Formula  Symmetry  Case  Method  Remark  Calculated energy band gap [eV]
Ba2AlSnAs  P21/m, monoclinic  at the lattice parameters of Ba2GaSnAs  r²SCAN  -  0.2
rock-salt TaC  Fm-3m  -1.2% biaxial strain in the (111) plane  GW (G0W0@PBEsol)  -  0.0
Ti2Ir2CoCuAl2  P-4m2, tetragonal  up-up-down spin configuration  WC  -  0.0
C6Br4O6Ru2  C2/m, monoclinic  -  r2SCAN0+SOC  -  4.5
HfTa2WO10  P4, tetragonal  under an applied pressure of 10 GPa  LDA  -  1.7
Cu2HgAl2S5  P1, triclinic  Cm chemical order, 37% hetero-pairs  PBEsol  -  0.0
AuZrPO5  C2/c, monoclinic  at the lattice parameters of AgZrPO5  PBEsol+U  -  2.0
Zr2Ti2CrN5  Cm, monoclinic  up-up-down spin configuration  HSE06  -  0.0
NaKIn2O2  Cm  -  PBEsol  doubtful: the gap is so narrow that the bands may be crossed or inverted  0.0
OsO4  I-42m  at 1 GPa  HSE06+D3  -  4.5
V2SiP2S2  P-6m2, hexagonal  -  HSE06  -  0.0
Fe5Co2Pt  R3m  +1.5% biaxial strain in the (0001) plane  PBEsol+DMFT  -  0.0
FeCoRuGe  R3m, rhombohedral  -  HSE06  -  0.0
CI4  Fdd2, orthorhombic  -  HSE06+D3  -  2.4
La2SnCl2  R-3m, rhombohedral  -  CAM-B3LYP  -  3.3
Ti2HfC  P63/mmc, hexagonal  -  PBEsol  -  0.0